First-principles data

PBE run on CuInO2 (copper indium oxide) (space group R3m), ε_[11-20] = -0.75%, uniaxial finished: mean transverse strain = 0.353 %
rev-vdW-DF2 run on GeBi4Te7 (space group P-3m1), ε_[11-20] = +2.4%, uniaxial finished: mean transverse strain = -0.772 %
r2SCAN run on CaCu2O2 (space group I41/amd), +1.6% uniaxial strain along [110] finished: mean transverse strain = -0.445 %
PBEsol run on ordered Hg0.5Zn0.5S0.5Se0.5 (space group R3m), ε_[0001] = +2%, uniaxial finished: mean transverse strain = -0.603 %
PBEsol run on InGa4AlAs6 (space group P3m1), ε_[0001] = -0.5%, uniaxial finished: mean transverse strain = 0.092 %
PBEsol run on Li8PbO6 (octalithium plumbate) (space group R-3), ε_[0001] = +0.8%, uniaxial finished: mean transverse strain = -0.177 %
r2SCAN run on Ge2PbC3 (space group P3m1), ε_[0001] = -2.25%, uniaxial finished: mean transverse strain = 0.358 %
r2SCAN run on Mo2NbN3 (space group P-6), ε_[0001] = +1.5%, uniaxial finished: mean transverse strain = -0.424 %
PBE run on GeSiCSn (space group P3m1), ε_[11-20] = -1.6%, uniaxial finished: mean transverse strain = 0.317 %
PBE run on wurtzite AlN (space group P63mc), -0.75% uniaxial strain along [11-20] finished: mean transverse strain = 0.180 %
PBEsol run on ScGaAl2O6 (space group R3), ε_[0001] = +1%, uniaxial finished: mean transverse strain = -0.197 %
PBEsol run on CrNiSe2 (space group P-3m1), -0.8% uniaxial strain along [1-100] finished: mean transverse strain = 0.267 %
PBEsol run on TaNbCo6 (space group P-6m2), -2.4% uniaxial strain along [0001] finished: mean transverse strain = 0.641 %
PBEsol run on Ag2CuAl (space group P3m1), ε_[11-20] = +1.6%, uniaxial finished: mean transverse strain = -0.546 %
PBEsol run on TiCr3Al2C2 (space group P3m1), ε_[11-20] = +1%, uniaxial finished: mean transverse strain = -0.211 %
r2SCAN run on MoAl5 (space group P6_322), ε_[0001] = -2%, uniaxial finished: mean transverse strain = 0.402 %
r2SCAN+D3(BJ) run on ordered WS0.75Se1.25 (space group P3m1), ε_[0001] = +2.25%, uniaxial finished: mean transverse strain = -0.071 %
PBEsol run on ZnCdAl (space group P4mm), ε_[110] = -1%, uniaxial finished: mean transverse strain = 0.248 %
PBEsol run on CuMnSb (space group I-4m2), ε_[110] = +3%, uniaxial finished: mean transverse strain = -1.184 %
LDA run on 2H-gallium(III) arsenide, ε_[11-20] = -2.25%, uniaxial finished: mean transverse strain = 0.519 %
r2SCAN run on NiAs-type SnCu, ε_[0001] = +0.5%, uniaxial finished: mean transverse strain = -0.113 %
PBE run on ordered Zr0.5Ti0.5O2 (space group I-4m2), ε_[001] = -3%, uniaxial finished: mean transverse strain = 0.948 %
PBEsol run on delta-MoN (space group P63mc), -1.5% uniaxial strain along [0001] finished: mean transverse strain = 0.496 %
PBEsol run on Mo6CaS8 (space group R-3), ε_[0001] = +0.8%, uniaxial finished: mean transverse strain = -0.301 %
PBE run on Cd5Hg3S7Se (space group R3m), +1.5% uniaxial strain along [0001] finished: mean transverse strain = -0.441 %
PBE run on Ca3Zn6As3BiP2 (space group P31m), -0.8% uniaxial strain along [11-20] finished: mean transverse strain = 0.190 %
PBE+D3(BJ) run on gray arsenic, ε_[1-100] = +1.2%, uniaxial finished: mean transverse strain = -0.369 %
PBE run on ordered Ge0.125Si0.875C (space group R3m), ε_[0001] = -3%, uniaxial finished: mean transverse strain = 0.311 %
PBEsol run on ordered Sr0.5Ca0.5ZrO3 (space group I-42m), ε_[001] = +2%, uniaxial finished: mean transverse strain = -0.549 %
PBEsol run on Ga7N4P3 (space group R3m), ε_[0001] = +2%, uniaxial finished: mean transverse strain = -0.475 %
PBEsol run on W2MoO9 (space group P-3m1), ε_[0001] = +0.8%, uniaxial finished: mean transverse strain = -0.295 %
PBEsol run on La2MnFeO6 (space group R-3), ε_[0001] = -1%, uniaxial (remark: not the ground state) finished: mean transverse strain = 0.268 %